DFT results

1. zinc blende AlN with In on 4.17% of the cation sites and Lu on 4.17% of the cation sites, stress-free, one quasi-random Al44In2Lu2N48 cell: DFT (r2SCAN) (remark: not checked against measurements) total energy difference with respect to the wurtzite phase 50.5 meV per formula unit
2. Pt (Fm-3m), in tension along [111], other stresses relaxed: DFT (r2SCAN) (remark: a lower, probably false magnetic state was set aside; past the first instability in r2SCAN) deformation energy ΔE at 5% strain in tension 17.1 meV atom⁻¹, deformation energy ΔE at 7.5% strain in tension 38.9 meV atom⁻¹, deformation energy ΔE at 10% strain in tension 68.8 meV atom⁻¹, deformation energy ΔE at 12.5% strain in tension 105.5 meV atom⁻¹, deformation energy ΔE at 15% strain in tension 147.7 meV atom⁻¹, deformation energy ΔE at 17.5% strain in tension 194.0 meV atom⁻¹